Computed values

We ran GGA-PBEsol on rhombohedral Cl6Cs2HgSn in R-3, #148 (remark: without LO-TO splitting) and found that its ω_max(Γ) is 226 cm^-1.